[vdW-DF] TaGe in P-6m2, no. 187: average volume per atom = 18 A^3/atom